Calculated properties

Calculations on Hf3ZrO2 (space group Imma) with r²SCAN yield an average nearest-neighbor distance around Hf (CN = 3) of 2.246 Å.
Calculations on HfZr7S4 (space group Cm) with r²SCAN yield an average nearest-neighbor distance around Hf (CN = 3) of 2.633 Å and an average nearest-neighbor distance around Zr (CN = 3) of 2.653 Å.